Simulation summary

r2SCAN-D4/SMD//B3LYP-D4 run on the aqueous cleavage of the Si-O bond of Si(OSiH3)2F-OSiH3 (a cluster model of SiO2) by water (helped by acetic acid), 3 further explicit waters, etchant at 1 mol/L, associative path (remark: this method missed its lab check) finished: G(reactant complex) − G(separated reactants) at 25 °C = 30.8 kJ/mol, relative Gibbs energy of TS1 (Si-O formation, 25 °C, separated reactants taken as zero) = 47.8 kJ/mol, relative Gibbs energy of the intermediate adduct (25 °C, separated reactants taken as zero) = 35.1 kJ/mol, Gibbs energy change from the separated reactants to transition state 2 (Si–O bond scission accompanied by 2 hydrogen transfers) at 25 °C = 54.1 kJ/mol, product-complex free energy at 25 °C, referenced to the free reactants = 30.0 kJ/mol